First-principles data

At the PBEsol level, cerium-doped Pca2_1 ZrO2 (6.25% of cation sites) with the dopants filling neighbouring cation planes perpendicular to the polar c axis successively (Zr30Ce2O64 supercell, cell shape and volume relaxed to zero stress) (remark: not checked against measurements) shows a direction-averaged optical permittivity of 5.67.
At the r2SCAN + defect scattering theory level, antisite aluminum on the osmium sublattice in Os2Al3 in I4/mmm, tetragonal (remark: not checked against measurements; spin-orbit coupling would change it) shows a direction-averaged residual resistivity per atomic percent in the dilute limit of 54.2 μΩ cm per at.%, a dρ_0,a/dc (c → 0) of 28.7 μΩ cm per at.% and an out-of-plane (c-axis) residual resistivity per at.%, dilute limit of 105 μΩ cm per at.%.
At the DD-r2SCAN level, a substitutional nickel impurity in Ge (overall spin moment 1 μB when the defect charge is -1, 2 μB when it is -2) (remark: the spin is unsure) shows a mass-weighted displacement ΔQ between charge states -1 and -2 of 1.90 amu^½ Å and a maximum atomic displacement between charge states -1 and -2 of 0.07 angstrom.
According to r2SCAN + SOC, B2 MgTl (structure optimized with r2SCAN) has an average Fermi velocity of 14.8 ×10⁵ m/s.